Calculated properties

the reaction cyclo[CH(SiCl)CHCHCHCH]* → (Cp)* + SiCl* on Si-terminated TiSi(210) (axes b < c < a) by harmonic transition-state theory on rev-vdW-DF2 (remark: this method missed its lab check on barriers; the saddle has no imaginary mode on a rigid slab) → lg(k_fwd/s⁻¹) at 200 °C 8.3, lg(k_fwd/s⁻¹) at 300 °C 8.9, lg(k_fwd/s⁻¹) at 400 °C 9.4, log10 k_b (s⁻¹ per site, unit coverages) at 300 °C 7.2
β-Si3N4 in P63/m, O on N's site, on the N site with 3 Si neighbours at a mean 1.73 Å, net spin 1 μB at charge 0 and 0 μB at charge -1 by DD-r2SCAN (remark: one charge is never the lowest (negative U); such barriers missed their lab check, and real ones can be far lower) → classical electron capture barrier at charge 0 from the configuration coordinate diagram 0.27 eV, Marcus barrier height for electron trapping at the defect with charge 0 0.25 eV, hole capture barrier from Marcus theory (initial charge state -1) 1.92 eV
low-density amorphous InGaZnO4 (5.24 g/cm³) with one O atom replaced by Cl, at an O site originally bonded to Zn at 2.02 Å, Zn at 2.04 Å, In at 2.22 Å, In at 2.23 Å by DFT-r2SCAN (remark: a learned potential made the glass; not checked against measurements; one site in one model; in a larger cell the conduction band may take its electrons) → transition level ε(−/+) measured down from the CBM -0.81 eV
splitting of a free RhO2 molecule into neutral RhO and O fragments by ωB97M-V//ωB97X-D3(BJ) (remark: not checked against measurements; unsure, as CCSD(T) disagrees) → bond dissociation energy at 0 K 3.73 eV
nucleophilic cleavage of the Si–O bond in Si(OH)2F-OH by aqueous F⁻, 3 further explicit waters, etchant at 1 mol/L, an alternative to the lowest path found, associative path by DLPNO-CCSD(T)/CBS//B3LYP-D4 plus ωB97M-V/SMD solvation (remark: this method missed its lab check) → maximum Gibbs energy rise from the reactants or any minimum to a later transition state at 25 °C 84.0 kJ mol⁻¹
cubic yttrium oxide, oxygen divacancy (V_{O}–V_{O}), in its lowest form at each charge by DD-r2SCAN (remark: not checked against measurements) → charge-state -1 relaxation volume, Fermi level pinned to the valence band edge 4.4 Å3, trace of the relaxation volume tensor for q = -1, E_F at the CBM -0.3 Å3
interstitial Ni inside the layer in free-standing monolayer 2H-MoSe2 by rev-vdW-DF2 (remark: the same atoms are lower as another defect; such values missed their lab check) → transition level ε(−/0) measured from the VBM 1.59 eV, transition level ε(−/0) measured down from the CBM -0.09 eV, ε(0/-1) vs. vacuum -3.95 eV
non-crystalline SiCN hydrogenated to 21 at.% H (cell formula Si46N32C26H28), reaction Si-N + HF → Si-F + H-N of one molecule with one Si-N bond, at one 1.79 Å bond picked as typical, with the attacked Si bonded to 3 N and 1 C, and the leaving N to 3 Si at angles of 116° and 120° to the bond by r2SCAN on r2SCAN+rVV10 geometries (remark: barely checked against measurements; the glass is a bond-switching model; this glass's gap and easiest reactions may be those of defects; probably about 0.2 eV too low, to judge by coupled cluster on molecules; the attacked bond doesn't fully break; a higher saddle may lie on the way) → E_TS (vs. free gas + empty glass) 0.95 eV, activation energy relative to the molecule's lowest-energy state next to the bond 1.51 eV
reaction Si2HCl5(g) + e⁻ → Si(SiCl3)Cl2⁺(g) + H⁻(g) + e⁻, parent molecule: pentachlorodisilane by CCSD(T)//ωB97X-D3(BJ) (remark: not checked against measurements) → thermochemical threshold at 0 K 10.59 eV
a free-standing (101) film of 8 cation layers cut from polar orthorhombic (Pca21) HfO2, polar axis c, with 3 × (O added as a peroxide) on each face per 36 Å² cell by PBEsol on r2SCAN+rVV10 geometries (remark: not checked against measurements; includes the effect of the field from its faces' net charge; it may have no barrier to the lower form; only metastable) → surface excess energy per unit area relative to the parent crystal and gaseous O2 at 0 K, averaged over both sides 2.239 J/m2, E_rel w.r.t. monoclinic P21/c bulk and O2(g) at 0 K 695.7 meV per cation, ΔE per O added as peroxide (from bare film + O2, ΔE < 0 favourable) 0.204 eV
N2 on NH-precovered Mo(110) (12.5 NH/nm²), 1.12 nm² cell by rev-vdW-DF2 → adsorbate net charge from Bader charge analysis -0.41 e, change in surface work function after adsorption 0.30 eV, highest harmonic vibrational frequency of the adsorbate 2028 cm-1
hafnon (hafnium silicate), substitutional Al on the Si site (Al_{Si}), charge -1, D2d symmetry, local vibrational mode: the only one, 2-fold degenerate, in a phonon gap by DFT-r2SCAN (remark: its lab check passed, but had no case like this) → vibrational frequency in the harmonic approximation 832 cm-1
the gas-phase reaction WO3 → WO2 + O by ωB97M-V//PBE0-D3(BJ) (remark: not checked against measurements; spin-contaminated) → enthalpy of bond dissociation at 298 K 574.9 kJ mol⁻¹, ΔG_r at 298 K and 1 bar 532 kJ mol⁻¹, ΔG_r at 500 K and 1 bar 502 kJ mol⁻¹, ΔG_r at 700 K and 1 bar 473 kJ mol⁻¹
CH2CHCCH2O* + O* → CHCHCCH2O* + OH* on Ru(10-11) by optB88-vdW//rev-vdW-DF2 (remark: not checked against measurements) → reaction energy relative to isolated adsorbed species, without coadsorbate interactions 0.33 eV
clean W(110), reaction Mo(C6H6)2 → Mo(C6H6)* + C6H6*, 1.13 nm² cell by optB88-vdW//r2SCAN+rVV10 (remark: r2SCAN+rVV10 missed its lab check on barriers; a higher saddle may lie on the way; crowded by its periodic images; the adsorbed molecule has a nearly broken bond) → transition-state energy relative to the adsorbed state 1.33 eV
reaction HfH3(g) + e⁻ → HfH2⁺(g) + H⁻(g) + e⁻ by B2GP-PLYP-D3(BJ)//ωB97X-D3(BJ) (remark: not checked against measurements) → thermochemical threshold at 0 K 9.61 eV
oxygen vacancy in amorphous In–Zn–O (In:Zn = 2:1), 168-atom sample no. 8, Fermi level at the conduction band minimum, against ½O2 by HSE06 (relaxed in HSE06) (remark: a learned potential made the glass; not checked against measurements; the highest saddle's energy is only estimated; corrected for the glass's own relaxation) → E_form,min + E_mig (long-range), charge +2 2.59 eV
gas-phase reaction Ge(OEt)2 → GeH(OEt) + MeCHO by transition-state theory on PBE0-D3(BJ)//ωB97M-V (remark: not checked against measurements; the saddle lies below the separated products) → log10 of the first-order rate coefficient at the high-pressure limit, in s⁻¹, at 200 °C -2.2, log10 of the first-order rate coefficient at the high-pressure limit, in s⁻¹, at 300 °C 0.5, log10 of the first-order rate coefficient at the high-pressure limit, in s⁻¹, at 400 °C 2.5
nickel monoaluminide (NiAl) in #221, H interstitial migration, at the highest saddle for diffusion in three dimensions, H next to 1 Ni and 2 Al by DFT-r2SCAN → shortest hydrogen-nickel distance 1.53 angstrom, shortest hydrogen-aluminum distance 1.73 angstrom, H offset from the nearest ideal Ni position 1.48 angstrom, site-to-site distance d for the H jump 2.02 angstrom
a-SiO2 slab with 4.1 surface OH per nm², reaction O-[C4H12NSi]* + Hf(NEtMe)4 → O-Hf(NEtMe)3* + [C4H12NSi]NEtMe (Hf(NEtMe)4 = tetrakis(ethylmethylamido)hafnium) at a full inhibitor layer of bis(dimethylamino)dimethylsilane (bound by SiMe2(NMe2)2 + H* → SiC4H12N* + C2H7N; 2.1 per nm²), less one molecule per cell,, 1.45 nm² cell, gas at 10 Pa by transition-state theory on HSE06-D3(BJ)//r2SCAN+rVV10 (remark: not checked against measurements; one patch of a glass that a learned potential made; the reference layer relaxed to a lower form; the slab has a lower form; with estimated vibrations) → log10(r_net / s⁻¹) per site at 150 °C, competing reactions neglected -18.6, log10(r_net / s⁻¹) per site at 250 °C, competing reactions neglected -15.7, log10(r_net / s⁻¹) per site at 350 °C, competing reactions neglected -13.7
clean Rh(111), MoCl5 adsorbed, 0.99 nm² cell, gas at 10 Pa by transition-state theory on optB88-vdW//r2SCAN+rVV10 (remark: not checked against measurements; its electronic state is in doubt; r2SCAN+rVV10's magnetism here may be an artefact) → log10 of the equilibrium fractional coverage of the molecular (non-dissociated) precursor state at 250 °C, ignoring its reactions 0.0
single Al atom on S-deficient freestanding monolayer 1T-PtS2, with a closest pair of S atoms removed from the top and bottom surfaces by r2SCAN+rVV10 (remark: this method missed its lab check; the empty opening is metastable; a lower state that displaces an atom of the sheet isn't counted) → E_ads at the most favorable site, referenced to the isolated atom, positive for binding 5.36 eV, energy at the most stable site relative to bulk Al -1.63 eV, energy change from an adatom on the pristine sheet to the most stable site -3.52 eV
shorted metal-ferroelectric-metal structure of Pca2_1 Hf0.5Zr0.5O2(111) with Ru(0001) as top and bottom electrodes, 6 cation planes thick, ordered alloy, hcp Ru strained to fit the film, abrupt single-domain model, polarization counted from cubic fluorite, polarized from bottom to top, with one O vacancy just under cation plane 2 from the bottom (by its place in the cubic fluorite), on a site that is threefold in the bulk, one per 45 Å², neutral cell, planes counted from the interface that the polarization points away from by r2SCAN+rVV10 (remark: not checked against measurements; the defect is spread over several sites) → N(E_F) in cation plane 1 0.16 per eV per cation, N(E_F) in cation plane 2 0.0070 per eV per cation, N(E_F) in cation plane 3 0.00025 per eV per cation, N(E_F) in cation plane 4 0.00038 per eV per cation, N(E_F) in cation plane 5 0.0071 per eV per cation, N(E_F) in cation plane 6 0.14 per eV per cation
RuO2 (110), bare, reaction aniline → NHPh* + H* (by N-H scission), 1.18 nm² cell by optB88-vdW//r2SCAN+rVV10 (remark: not checked against measurements; its electronic state is in doubt; r2SCAN+rVV10's magnetism here may be an artefact) → reaction energy from the separated reactants to the adsorbed products -2.36 eV
gaseous Si(OH)3 by PBE0-D3(BJ) → r(Si-O) between the central atom and the ligand 1.640 angstrom, IAO partial charge of the central Si atom 1.36 e, central-atom Si charge from Bader charge analysis 2.45 e
CaPtAs in I41md, r2SCAN structure by LAK → Fermi velocity averaged over the Fermi surface 4.98 ×10⁵ m/s
isolated neutral H–Pt diatomic system, lowest electronic state found by scalar-relativistic r2SCAN → E(next) − E(lowest) for the electron configurations found at R = 1.3 Å 0.04 eV
O-adsorbed Cu(111) (θ = 27.3 O/nm², initially adsorbate-free surface), 0.66 nm² cell by r2SCAN+rVV10 (remark: a rebuilt layer, which a real surface needn't reach) → broken back-bond count per simulation cell 77
Ce in place of Al at the 180° domain wall on (11-20) in wurtzite AlN, the armchair inversion boundary, charge +1, one defect per 107 Å² of wall, wall moving held flat by HSE06 on r2SCAN+rVV10 geometries (remark: not checked against measurements) → clean-wall barrier for an equal wall area 2.017 eV
vacuum-separated HfO2 (101) slab containing 6 cation planes and constructed from the tetragonal structure (space group P42/nmc), indexed on a 3.6 × 3.6 × 5.2 Å cell, bare, doped with 2 Nd for Hf and 1 O vacancy per 45 Å² cell, dopants in the middle layers by r2SCAN+rVV10 (remark: not checked against measurements; includes the doped film's leaving its phase; the k-mesh can miss a band edge; 4f levels left out) → surface ionization potential on the side where the vacuum level lies higher 6.89 eV, IE (lower-E_vac face) 6.43 eV, electron affinity E_ea of the termination with the higher vacuum energy 2.59 eV, electron affinity χ at the face with the lower vacuum level 2.13 eV, calculated E_g (counting any surface states) 4.3 eV
gaseous SiCl3(NEtMe), name: trichloro(ethylmethylamino)silane by r2SCAN-D4//ωB97X-D3(BJ) (remark: not checked against measurements) → ionisation energy (vertical) 8.70 eV, adiabatic ionization potential 8.17 eV, adiabatic EA 0.39 eV, vertical detachment energy of the anion 2.42 eV
rutile titanium dioxide in #136, K interstitial (K_{i}) by DFT-HSE06 → nearest-neighbor K-O distance (charge state +1) 2.27 angstrom, nearest-neighbor K-O distance (charge state 0) 2.28 angstrom